Simulation summary

According to r2SCAN ΔSCF, an O atom (of a hydroxyl; neighbours Ga at 1.88 Å (which has 4 O), In at 2.17 Å (5 O); H at 0.977 Å; 0.98 Å from the defect) at interstitial H (charge +1; as a hydroxyl; nearest metals Ga at 2.3 Å, Zn at 2.5 Å, In at 2.6 Å, Ga at 2.8 Å and Zn at 3.4 Å) in a-InGaZnO4 (low density, 5.24 g/cc) (remark: a learned potential made the glass; includes a lasting rearrangement of the glass; without the cell's charged background, about 0.2 eV higher per unit of positive charge) has a core-level O 1s binding-energy shift (relative to its element's mean in the defect-free film) of 1.96 eV.